Crystal  Space group  Case  Functional  Nearest I–Ti separation [Å]  Nearest I–Si separation [Å]  off-center displacement of I from the vacancy at the nearest ideal Si site [Å]
titanium disilicide  Fddd  V_Si–I complex, I next to 5 Ti and 9 Si  r2SCAN meta-GGA  2.61  2.80  0.05